[SevenNet-l3i5 (machine-learned potential)] Mg5Zr4 (I4/mmm): wavenumber of the lowest-lying optical phonon at the Brillouin zone centre (negative if imaginary) = 109.2 cm-1
[r2SCAN] InAl5As3Sb3 (P3m1), neutral aluminum on the antimony site (AlSb) (site 1 of 3), 36-atom cell, from the pure elements: ΔEf = 2.72 eV
[PBEsol] HfZr7N8O4 (Imm2) (remark: doubtful: it relaxed to a cell whose proportions differ from the given one's by over 8%): vL (polycrystal) = 6.671 km s⁻¹, isotropic aggregate VS = 2.886 km s⁻¹, ΘD (elastic) = 374.0 K
[r2SCAN] ZnWF6 (zinc tungsten fluoride) (R-3), neutral vacancy on the zinc sublattice (VZn), 32-atom cell: D(E) averaged from about 0.4 eV below to about 0.4 eV above EF = 0.608 states/eV per atom
[SevenNet-0 (machine-learned potential)] VCr2Co3Rh2 intermetallic (C2/m): Hill-averaged shear modulus GH = 49.81 GPa, aggregate Young's modulus Y (VRH) = 138.8 GPa, highest Γ-point phonon frequency of the simulation cell = 271.7 cm-1, mixing energy relative to VCr2Rh5 and VCr2Co5 in the I4/mmm structure = 42.60 meV/atom, νH = 0.394, vL (polycrystal) = 5.554 km s⁻¹
[vdW-DF3-opt2] MgZrNi2Bi2 intermetallic (I-42d), (110)-oriented surface, 10.9 Å film: calculated Eg = 0.00 eV
[HSE06] Ti2PdSi2 (titanium palladium silicide) (P4/mbm), neutral silicon on the titanium site (SiTi), 30-atom cell, from the pure elements (remark: doubtful: it includes the strain energy of another functional's geometry): ΔEf = 3.44 eV
[r2SCAN] Mo2CoNiSi2 (R3m), (11-20) surface, 5.8 Å film: work function = 4.59 eV
[PET-MAD-S 1.6 (machine-learned potential)] ZnTe (zinc telluride) (P42/mnm), (100)-oriented surface, 18.5 Å film: surface energy σ = 0.21 J/m^2; vs experiment: ZnTe (F-43m): surface energy 0.56 J/m² ((110) face, fracture energy, fracture experiments)
[PBEsol] In4GaAlN3As3 (Cm): V/N = 19.4 Å³ per atom
[PBEsol] Ge3PO4F3 (P1), neutral F interstitial, 33-atom cell, from the pure elements: ΔEf = -1.85 eV
[r2SCAN] CaTaAs2 (R-3m), La substituting for Ca, 1 in 7: D(E) averaged from about 0.4 eV below to about 0.4 eV above EF = 0.432 states/eV per atom
[SCAN+rVV10] TbIr2B2 (terbium iridium boride) (Fddd) (remark: doubtful: it includes the strain energy of another functional's geometry): ΔHf = -0.83 eV atom⁻¹
[r2SCAN+D3(BJ)] HfZr3S8 (P2/m), Se substituting for S (site 2 of 4), 1 in 24: unit-cell parameter a = 8.634 Å, b = 3.667 Å, c lattice constant = 8.672 Å, average distance from the dopant site to its 3 nearest neighbors = 2.677 Å, change in average atomic volume = 0.501 %
[PET-OMat-S+D3(BJ) (machine-learned potential)] HfZrTi2Sn2S12 (P1): Hill-averaged shear modulus GH = 23.61 GPa, aggregate Young's modulus Y (VRH) = 59.16 GPa, highest Γ-point phonon frequency of the simulation cell = 355.6 cm-1, mixing energy relative to HfTiSnS6 and ZrTiSnS6 in the Cm structure = 0.064 meV/atom, νH = 0.253
[PET-MAD-S 1.6 (machine-learned potential)] IrGe2 (iridium germanide) (Fm-3m), substitutional silicon on the germanium site (SiGe), 1 in 16: substitution energy E_sub = -0.43 eV
[PET-OMat-S (machine-learned potential)] RuRhNi2 intermetallic (I-4m2): C44 = 142.6 GPa, νH = 0.305, vL (polycrystal) = 5.962 km s⁻¹, isotropic aggregate VS = 3.155 km s⁻¹, ΘD (elastic) = 454.2 K
[r2SCAN] ordered Cd0.6Hg0.4Te (Imm2), (100)-oriented surface, 4.6 Å film: E_vac − E_CBM = 3.45 eV
[SCAN+rVV10] VMoB2 (Pmc21): calculated Eg = 0.00 eV
[SevenNet-l3i5 (machine-learned potential)] Cr8Ru5 intermetallic (R-3m): C44 = 46.45 GPa, νH = 0.380, vL (polycrystal) = 5.814 km s⁻¹, isotropic aggregate VS = 2.558 km s⁻¹, ΘD (elastic) = 365.9 K
[PBEsol] Cs2CuMnCl6 (cesium copper manganese chloride) (I4/mmm): V/N = 25.3 Å³ per atom
[r2SCAN+SOC] MoPd12 intermetallic (Im-3), (001)-oriented surface, 11.0 Å film: D(E) averaged from about 0.2 eV below to about 0.2 eV above EF = 0.966 states/eV per atom
[HSEsol] SrMg2Rh (Cmcm), Ca substituting for Mg, 1 in 16: D(E) averaged from about 0.4 eV below to about 0.4 eV above EF = 0.417 states/eV per atom
[vdW-DF3-opt2] Zr12Mn2CuAu intermetallic (Cmmm): V/N = 19.7 Å³ per atom